[DFT-r2SCAN] Ag6YMg in C2/m, substitutional Hf on the Y site, 1 in 4: substitutional energy = 0.99 eV
[DFT-r2SCAN] CrSi4P4 in P1 (remark: doubtful: the average over energy may be far from the value at the Fermi level itself, and can even change the other way): spin polarization near the Fermi level = -93.90 %
[DFT-PBEsol] Al4PtNiIr4Mn2Hf4 in I-42m: density of states within about 0.4 eV of the Fermi energy = 0.487 states/eV per atom, ω_max(Γ) of the simulation cell = 320.2 cm^-1, mixing enthalpy with respect to P-4m2 Hf2MnIr2NiAl2 and P-4m2 Hf2MnIr2PtAl2 = -0.196 meV per atom
[r2SCAN+D3(BJ)] Nb2Se3 in P3m1, sheet, 2 layers: cleaving energy = 0.51 J/m^2
[rVV10] ZrHf3Se3Te5 in P3m1, substitutional Cl on the Te site (site 1 of 5), 1 in 20: substitutional energy = -1.33 eV
[DFT (LDA)] ZrTiSe2Te2, neutral Te-on-Se antisite in a sheet, 36-atom cell, from the pure elements (remark: doubtful: it includes the strain energy of another functional's geometry): formation enthalpy = 0.58 eV
[r2SCAN+D3(BJ)] VRbP2S7 in C2, substitutional Br on the S site (site 2 of 4), 1 in 28: total spin magnetic moment of the cell = 9 Bohr magnetons, largest on-site spin moment = 2.221 Bohr magnetons
[DFT-r2SCAN] Zn3Fe3NbZr5 in Cmm2 (remark: doubtful: the cell and its end members may not have kept one structure): mixing enthalpy with respect to P4/mmm Nb2FeZn and P4/mmm Zr2FeZn = -6.945 meV per atom
[BEEF-vdW] RhTiBaP2 in I-4m2 (remark: doubtful: it includes the strain energy of another functional's geometry): ΔHf = -1.07 eV/atom
[BEEF-vdW] Sn2La2Sr in P4/mbm, substitutional Pb on the Sn site, 1 in 12 (remark: doubtful: it includes the strain energy of another functional's geometry): substitutional energy = 0.37 eV
[PBEsol+DMFT] Al2FeSc in P4/mmm: largest screened d-shell local moment in the paramagnetic phase = 0.326 Bohr magnetons, largest unscreened (instantaneous) d-shell local moment = 1.661 Bohr magnetons
[DFT-PBEsol] SnTiZr(100) surface in I4/mmm, 5.9 Å film (remark: doubtful): magnetic moment per atom = 0.43 Bohr magnetons per atom
[revTPSS] hafnium silicate in I41/amd: reciprocal of the direction-averaged inverse hole effective mass = 2.313 m_e
[DFT-PBEsol] WC-type hafnium monosulfide in P-6m2, substitutional Br on the S site, 1 in 18: density of states within about 0.4 eV of the Fermi energy = 0.254 states/eV per atom
[PET-OMat-S (machine-learned potential)] Ni2Rh3Hf3B in P-62m, neutral B antisite on the Ni site, 27-atom cell, from the pure elements: formation enthalpy = 0.59 eV
[DFT-HSE06] Y3GeTe2 in Immm, neutral missing Y atom (site 2 of 2), 30-atom cell, from the pure elements (remark: doubtful: it includes the strain energy of another functional's geometry): formation enthalpy = 2.69 eV
[DFT-r2SCAN] distrontium cerate(100) surface in Pbam, 15.2 Å film: conduction band minimum below the vacuum level = 2.90 eV
[DFT-PBEsol] Ga8Pd6Mg(0001) surface in R-3, 10.3 Å film (remark: doubtful): density of states within about 0.2 eV of the Fermi energy = 0.310 states/eV per atom
[DFT-r2SCAN] ZrPdAs2(101) surface in P4/nmm, 14.2 Å film: surface energy = 1.17 J/m^2
[DFT-HSE06] Ti3IrCo2 in P-3m1, Mn substituting for Co (site 2 of 3), 1 in 12 (remark: doubtful: it includes the strain energy of another functional's geometry): substitutional energy = 1.54 eV
[DFT-HSE06] GaPt4Si in P4/mmm, neutral Si antisite on the Pt site, 24-atom cell: density of states within about 0.4 eV of the Fermi energy = 0.271 states/eV per atom
[DFT-r2SCAN] double perovskite IrLa2MgO6(010) surface, 5.6 Å film: VBM depth below vacuum = 4.54 eV
[optB88-vdW] ZnAu3Y3Mg2(010) surface in Amm2, 6.5 Å film (remark: doubtful: it includes the strain energy of another functional's geometry): surface energy = 1.53 J/m^2
[PET-OMAD-S (machine-learned potential)] AlZn3V3(0001) surface in P63/m, 4.3 Å film: surface energy = 1.64 J/m^2